First-principles data

Al3Co in P-3m1, #164 by SevenNet-l3i5 (machine-learned potential) -> heat of formation -0.2 eV/atom; vs experiment: Al3Co (phase not stated): formation enthalpy -36.4 kcal/mol (298 K)
ZrBrCl in P21/m by r2SCAN+D3(BJ) -> heat of formation -1.8 eV/atom